First-principles data

HfCoPtIn [R3m], neutral Hf-on-Co antisite, 32-atom cell by HSE06 → density of states within about 0.4 eV of the Fermi level 0.180 states/eV per atom, spin polarisation near the Fermi level 49.00 %, net spin moment of the cell 4.237 μB, largest spin moment on one atom 1.879 μB
TaWMo2S8 [Pm, no. 6] by MS-B86bl → density of states within about 0.4 eV of the Fermi level 0.237 states/eV per atom
RuIr3O8 [R-3] by vdW-DF2 → density of states within about 0.4 eV of the Fermi level 0.619 states/eV per atom
4H-Ag [P63/mmc] by r2SCAN → density of states within about 0.4 eV of the Fermi level 0.278 states/eV per atom
Sr3Pd3Si [P-1], neutral Sr vacancy (next to 6 Pd and 2 Si), 28-atom cell by r2SCAN → density of states within about 0.4 eV of the Fermi level 0.426 states/eV per atom
Au2Zn2In [I4/mmm, no. 139], Ge(In) defect, 1 out of 5 by PBEsol → density of states within about 0.4 eV of the Fermi level 0.293 states/eV per atom
NbIr [Pmma, no. 51] by PBEsol → density of states within about 0.4 eV of the Fermi level 0.848 states/eV per atom
C15 TiCr2, Co(Cr) defect, doped with 6.25% cobalt by r2SCAN+rVV10 → density of states within about 0.4 eV of the Fermi level 0.671 states/eV per atom
Y4RuPt3 [P4/mmm], neutral Pt vacancy (site 2 of 2), 32-atom cell by r2SCAN → density of states within about 0.4 eV of the Fermi level 0.463 states/eV per atom
LaAl4 [Immm, no. 71], Hf(La) defect, 1 out of 5 by optB86b-vdW → density of states within about 0.4 eV of the Fermi level 0.508 states/eV per atom
CaHf3N4 [P6_3/mmc, no. 194], Nb(Ca) defect, 1 out of 6 by HSE06 → density of states within about 0.4 eV of the Fermi level 0.200 states/eV per atom
Zr4C3O [Cmmm, no. 65] by HISS → density of states within about 0.4 eV of the Fermi level 0.195 states/eV per atom
Sc6PdSi2 [P31m, no. 157], As(Si) defect, 1 out of 6 by r2SCAN+SOC (remark: doubtful: the cells may differ in a second way, such as a distortion that only some of them made, so their differences needn't come from the stated change) → density of states within about 0.4 eV of the Fermi level 1.097 states/eV per atom
LuCuO3 [R-3c, no. 167] by SCAN → density of states within about 0.4 eV of the Fermi level 0.254 states/eV per atom
Ca2MgPd3Sb4 [P-4m2, no. 115], Sc(Ca) defect, 1 out of 8 by PBEsol → density of states within about 0.4 eV of the Fermi level 0.341 states/eV per atom
Zr2PdNiCu2Ga2 [P-4m2, no. 115] by BEEF-vdW → density of states within about 0.4 eV of the Fermi level 0.420 states/eV per atom